optPBE-vdW gives PdO2 (space group R-3m, no. 166) an electron effective mass m* of 0.88 mₑ.

rVV10 predicts that TaW2MoCo2 (space group Fmm2, no. 42) has an electronic DOS in a window of about ±0.2 eV centered on the Fermi energy of 0.987 states/eV per atom.

DFT (r2SCAN) gives Hf2WGa3 (space group R-3m, no. 166) a volume per atom of 17.0 Å3/atom.

DFT (r2SCAN) gives Ba2Sr2Ca4Si3Ge (space group I4mm) an electron effective mass m* of 0.19 mₑ.